First-principles data

## rhombohedral ordered Hg0.4Zn0.6Se0.4Te0.6 (R3m, No. 160)
DFT-HSE06 results
atomic volume: 29.1 Å^3/atom

## Hf2Ni2Ga (P4/mbm)
SevenNet-0 (machine-learned potential) results
atomic volume: 15.9 Å^3/atom